Calculated properties

We ran LDA (VWN) on ordered SrLaNa$_{0.5}$Li$_{0.5}$SSe$_2$ (Amm2, #38) (remark: doubtful: it includes the strain energy of another functional's geometry) and found that its formation energy referenced to the Cmcm phases of SrLaNaSSe$_2$ and SrLaLiSSe$_2$ is 1.357 meV atom⁻¹.